First-principles data

With DFT-r2SCAN, we obtain for Ti3Co4Cu (R-3m) a shear modulus μ of 80 GPa and an E of 207 GPa. With DFT-HSE06, we obtain for IrSi2 (P4/mbm) a theoretical electronic band gap of 0.00 eV.